| compound | system | method | ⁷³Ge quadrupolar coupling constant [MHz] | ∫(ρ↑ − ρ↓) dV over the atom's Voronoi cell [electrons] |
|---|---|---|---|---|
| alpha-quartz germanium dioxide | vacancy-Al pair (VO–AlGe), charge 0, spin 1/2, about C1 symmetry, nucleus: Ge with 3 O at 1.76 to 1.78 Å, with the most spin | PBEsol on HSE06 geometries | -8.02 | 0.562 |